According to r²SCAN+rVV10, orthorhombic GaLaTe$_{2}$ (Pmc2$_{1}$) has a volumetric mass density of 6.31 g/cc, a formation energy with respect to competing phases of 286 meV atom⁻¹, a cohesive energy of the solid of 4.06 eV atom⁻¹ and a DOS at the Fermi level of 0.14 per eV per atom.
According to r²SCAN, Hg2Ir2O7 (Fd-3m) (remark: the magnetic order is undecided) has a magnetization M of 0.11 μ_B/atom.